InAl₃As₄ (indium aluminum arsenide) [P-43m, No. 215], Co-for-In substitution (CoIn), ordered compound, μ_i set to the pure elements
functional: HSE06
remark: a hybrid suits this metal reservoir poorly; not checked against measurements
formation energy with Fermi level in mid gap: 0.42 eV
most stable charge with Fermi level in mid gap: -1 e
formation energy with Fermi level at valence band top (charge -1): 1.49 eV

Si dangling bond (backed by three Si) with added NH2 near the interface of nitrided SiO2 on Si(001), at a depth of 1.4 Å in the Si from interface 1
functional: HISS
remark: one site in one model; the site was built around H, so may be tight; a lower structure may be missing; its depth differs with its charge; not checked against measurements
passivation reaction energy (negative if exothermic) exchanging atoms with N2 molecules and H2 molecules (Fermi level at mid-gap of Si): -2.46 eV
passivation reaction energy (negative if exothermic) from NH3, releasing 1/2 H2 (Fermi level at mid-gap of Si): -1.23 eV

the reaction Co(tmeda)Cl* → CoCl* + tmeda* on Co(0001), tmeda: tetramethylethylenediamine
functional: rev-vdW-DF2
remark: this method missed its lab check; a pose with a barely broken bond is lower; no saddle, and the path may rise further
energy of the proposed path's top above the adsorbed reactant: 1.01 eV

low-density non-crystalline InGaZnO₄ (mass density 4.75 g/cm³), O atom (bonded to 2 In and 1 Ga; 3.86 Å from the defect) at an O vacancy (charge +2; the missing O was bonded to 2 In and 1 Ga; nearest metals Ga at 2.1 Å, In at 2.3 Å, In at 3.2 Å, In at 3.2 Å and Zn at 4.0 Å)
functional: r2SCAN
remark: not checked against measurements; a learned potential made the glass; includes a lasting rearrangement of the glass; without the cell's charged background, about 0.2 eV higher per unit of positive charge; with the core hole its sign may differ
initial-state O 1s binding-energy shift (relative to its element's mean in the defect-free film): -0.23 eV
initial-state O 1s binding-energy shift (relative to the same atom without the defect): 0.03 eV

Al₆Re intermetallic [Cmcm, No. 63], vacancy–O complex (Va_Re–Oᵢ)
functional: r2SCAN
remark: not checked against measurements; probably only metastable against splitting into two defects
formation energy relative to that of O's most stable site (extreme Al-rich limit, where a native defect costs no energy): 0.40 eV
formation energy relative to that of O's most stable site (extreme Re-rich limit, where a native defect costs no energy): 3.08 eV
formation energy relative to that of O's most stable site (chemical potentials midway between their two extremes): 1.74 eV

fivefold site of FeF₃(01-12), reaction Fe* + 3 F* + 2 Sn(acac)2(g) → Fe vacancy + FeF(acac)2(g) + 2 SnF(acac)(g) at a top Fe atom (originally bonded to 5 F), A = 1.33 nm² per surface cell
functional: HSE06-D3(BJ)//r²SCAN+rVV10
remark: r2SCAN+rVV10 missed its lab check on which materials etch
overall reaction energy per atom removed: 2.74 eV

OH-terminated m-HfO₂(001) (7.6 bridging OH nm⁻²), surface Hf atom (bonded to 6 O, and to Br of the adsorbate; 1.1 Å below the adsorbate-free surface's top heavy atom) beside reacted HBr (split into Br (on Hf) and H (on O)), adsorption density 0.95 nm⁻²
functional: HSE06 ΔSCF on r²SCAN+rVV10 geometries
remark: its lab check passed, but had no case like this; other products may be lower; less sure for a transition metal in a compound
core-level Hf 4f7/2 binding-energy shift (relative to the substrate's own line): 0.34 eV

F-decorated α-quartz SiO₂(0001) (9.7 per nm²) after adsorption of 0.7 HF per nm², reaction HF(g) → HF(surface, split or whole), A = 1.44 nm² per surface cell
functional: RPBE//r²SCAN+rVV10
remark: not checked against measurements; a rebuilt layer, which a real surface needn't reach
mean reaction energy (from zero up to this coverage): -0.26 eV

3C-SiC, Cu-for-Si substitution (CuSi), 3C polytype, charge 0, spin 3/2, about Td symmetry, nucleus: Si with 4 C at 1.88 to 1.89 Å, 5.34 Å from the atom with the most spin, mean of 12 alike
functional: HSE06
remark: the isotropic part lacks core polarization
principal ²⁹Si hyperfine value (smallest in size): 0.43 MHz
principal ²⁹Si hyperfine value (middle in size): 0.57 MHz
principal ²⁹Si hyperfine value (largest in size): 0.64 MHz

a rearranged form of fluorinated wurtzite ZnO(10-10), with F, after replacing 1.5 O per nm² by 2 F each, 1.34 nm² cell
functional: rev-vdW-DF2//r²SCAN+rVV10
remark: a rebuilt layer, which a real surface needn't reach
shift of the vacuum level from the unmodified surface (against the potential deep in the slab): 0.19 eV

Al₈SbAs₇ [F-43m], Bi replacing Al, ordered alloy, 16e Wyckoff site, 4-fold As coordination, average bond length 2.48 Å, chemical potentials of the pure elements
functional: r²SCAN with HSE06 band edges
remark: not checked against measurements
formation energy with Fermi level in mid gap: 2.43 eV
most stable charge with Fermi level in mid gap: 0.00 e

hydroxylated anatase TiO2(001), with 4.7 terminal OH per nm², surface Ti atom (bonded to 5 O, and to O of the adsorbate; 1.6 Å below the adsorbate-free surface's top heavy atom) beside intact adsorbed acetylacetone (enol), coverage 0.78 per nm²
functional: HSE06 ΔSCF on r²SCAN+rVV10 geometries
remark: the real surface's full reconstruction is left out; its calibration, in a metal, may not carry over; less sure, as electrons probably drifted into a level that the hole pulls down; less sure for a transition metal in a compound
core-level Ti 2p3/2 binding energy (from the vacuum level of the adsorbate-free surface, calibrated to one measured line): 463.84 eV